Simulation summary

We ran r2SCAN meta-GGA on ScMgRh (Pnma) and found that its spectral extent of optical hyperbolicity is 0.00 eV and its interband ε2 averaged over 800–2500 nm is 39. When Y5Au4Al (P4/mmm) is calculated with r2SCAN meta-GGA, the spectral extent of optical hyperbolicity is 0.00 eV and the interband ε2 averaged over 800–2500 nm is 37. We ran r2SCAN meta-GGA on SrGa4Sn2 (C2/c) and found that its spectral extent of optical hyperbolicity is 0.00 eV and its interband ε2 averaged over 800–2500 nm is 57. When La2AgIn (Pmm2) is calculated with r2SCAN meta-GGA, the spectral extent of optical hyperbolicity is 0.00 eV and the interband ε2 averaged over 800–2500 nm is 40.